Calculated properties

crystal, space group, method, Nb 4d partial density of states at the Fermi level per eV per Nb atom, Cr 3d partial density of states at the Fermi level per eV per Cr atom, Ga 4s partial density of states at the Fermi level per eV per Ga atom, Ga 4p partial density of states at the Fermi level per eV per Ga atom
Nb6CrGa2, "P-62m, #189", r²SCAN, 0.86, 1.26, 0.016, 0.21